Computed values

We ran r2SCAN on an orthorhombic Ga2AuPt(1 1 0) slab [Pmc21, #26] (9.3-Å-thick slab) and found that its average nearest-neighbour interatomic distance is 2.492 Å, its geometric slab thickness excluding atomic radii is 7.698 Å and its minimum nearest-neighbour distance is 2.452 Å.